Simulation summary

Rb2CdGeTe4 [I-42m, no. 121] / r²SCAN / net moment: 0.00 μB/atom
Sr3Ag4Ga4 [Immm, no. 71], (121) face / r²SCAN / work function: 3.28 eV
Cu2CdSiSeS3 [Pmn21] / r²SCAN / volume: 19.9 Å³/atom
BiMn2O5 [Pbam], gap: HSE06, wavelength: 270, period: 100, width: 30, height: 150 / Meep, on r2SCAN with the gap of HSE06 / wire-grid extinction ratio at 270 nm: 22.0 dB / wire-grid transmittance at 270 nm: 55 %
CaHgO2 [R-3m, no. 166], temperature: 300, bands: hse06, carriers: electrons, doping: 19 / AMSET (r2SCAN's bands fitted to HSE06's, with spin-orbit coupling) / mobility of electrons at 300 K by AMSET: 44 cm²/(V s) / mobility of electrons at 300 K by AMSET along the second-best axis: 61 cm²/(V s) / share of polar phonons in the pure crystal's scattering of electrons at 300 K: 87 % / rate at which polar phonons scatter electrons in the pure crystal at 300 K: 52.4 per ps / mobility with 10¹⁹ electrons per cm³ at 300 K by AMSET: 30 cm²/(V s) / conductivity with 10¹⁹ electrons per cm³ at 300 K by AMSET: 49 S/cm
Ca3AgHf3F20 [P6_3/m, no. 176] / HSE06, on the structure from r2SCAN, of the electrons alone, at long wavelengths / birefringence: 0.194 / refractive index: 1.533
Cr2SnSeO8 [Cmmm] / r2SCAN+U / density: 5.79 g/cm³ / energy above competing phases: 101 meV/atom
Ca2NiPd2 [Cmce, no. 64] / r²SCAN / logarithmic mean energy of the phonons that couple in r2SCAN: 10.6 meV / product of λ and the phonons' mean square energy: 27.6 meV²
Li3Cu2Zn4 [P-3m1, no. 164] / phonons alone in PBEsol, at 300 K / mean free path of electrons at 300 K: 13.8 nm
ordered Mg0.75Hg0.25Te [I-42m, no. 121], temperature: 600, bands: hse06, carriers: electrons, doping: 19 / strained cells' levels (r2SCAN, without spin-orbit coupling) / electrons' deformation potential: 3.1 eV
KSmMo2O8 [I-4, no. 82] / r²SCAN / shear modulus: 38 GPa / Young's modulus: 99 GPa
HfPt5P [P4/mmm, no. 123] / LDA / reflectance at 58.4 nm by TDDFT: 19.4 % / reflectance at 30.4 nm by TDDFT: 3.46 % / depth of absorption at 58.4 nm by TDDFT: 5.8 nm / depth of absorption at 30.4 nm by TDDFT: 8.7 nm
KBiO2 [C2/c, no. 15], (11-1) face / r²SCAN / surface energy: 0.30 J/m2
LiYbSb [Pnma] / r2SCAN+rVV10 / bulk modulus: 43 GPa
AlSe [R3m, no. 160], (0001) face / r²SCAN / surface energy: 0.03 J/m2
In2AlN3 [Cmc21] / HSEsol / static permittivity: 10.2
PbW2O8 [P2/c, no. 13] / HSE06 / net moment: 0.00 μB/atom
Ba2Ti6O11N2 [Cm, no. 8], gap: own, wavelength: 589, thickness: 500 / r2SCAN with independent particles and r2SCANh's gap, where absorption reaches 1 per μm (remark: by direct transitions alone, 0.04 eV above the indirect gap) / photon energy at which absorption reaches 1 per μm: 2.99 eV
CuAl2Se4 [I-42m] / r²SCAN / phonon-limited resistivity at 300 K along the best direction in r2SCAN: 41.53 μΩ cm / ratio of the highest to the lowest resistivity by direction in r2SCAN: 3.71 / phonon-limited resistivity at 77 K by Ziman's formula in r2SCAN: 10.58 μΩ cm / rise of the phonon-limited resistivity with temperature at 300 K in r2SCAN: 0.358 % per K / Drude lifetime of the electrons at 300 K in r2SCAN: 13.7 fs / plasma energy in r2SCAN: 2.55 eV
NdIr2B2 [Fddd, no. 70] / r²SCAN / shear modulus: 57 GPa / Young's modulus: 156 GPa
BaCu2Ga [R-3m] / r²SCAN / density: 6.18 g/cm³ / energy above competing phases: 4 meV/atom / cohesive energy: 3.42 eV/atom / states at Fermi level: 0.45 per eV per atom
Sc3Zr2Sb3 [P6_3/mcm, no. 193] / r2SCAN+rVV10 / density: 6.26 g/cm³ / energy above competing phases: -5 meV/atom / cohesive energy: 5.07 eV/atom / states at Fermi level: 0.47 per eV per atom
Cu2CdSnSeS3 [Cm, no. 8] / r2SCANh / volume: 21.9 Å³/atom
MgAl2O4 spinel / r²SCAN / lattice thermal conductivity in its best direction at 600 K by the Boltzmann equation in r2SCAN: 15.44 W/(m K)